{"compound": "the reaction SiBr3CH3* → SiBr2CH3* + Br* on Si-terminated Mo5Si3(110)", "method": "rev-vdW-DF2", "remark": "this method missed its lab check; an adsorbed state has a lower form, perhaps behind a barrier; DFT didn't follow the whole path", "barrier height from the adsorbed reactant to the transition state [eV]": 0.36}
{"compound": "Al(hfac)(ads) → Al(ads) + hfac(ads) on Rh(100)", "system": "hfac: hexafluoroacetylacetonate", "method": "RPBE//rev-vdW-DF2", "remark": "this method puts whole depositions too far uphill", "energy of reaction with all species adsorbed separately [eV]": 0.34}
{"compound": "non-crystalline In–Ga–Zn oxide with [In]:[Ga]:[Zn] = 1:1:2", "system": "In atom (bonded to 6 O; 3.64 Å from the defect) at an O vacancy with one H 4.3 Å away (charge -1; as H on metal; the missing O was bonded to 2 In and 2 Zn; the metals nearest to the vacant site are In at 1.7 Å, Zn at 1.9 Å, Zn at 2.0 Å, Zn at 2.6 Å and Zn at 3.3 Å)", "method": "HSE06 on r2SCAN geometries", "remark": "such values missed their lab check, which had only other elements; a learned potential made the glass; it may ionize in a larger cell; metals trap two of the electrons, and in HSE06 such forms are almost never as stable as charge +1; includes a lasting rearrangement of the glass", "¹¹⁵In C_Q [MHz]": 147}
{"compound": "the reaction NO* → N* + O* on Si-terminated HfSi(210) (axes b < c < a)", "method": "optB88-vdW//rev-vdW-DF2", "remark": "not checked against measurements", "energy of reaction with all species adsorbed separately [eV]": -3.19}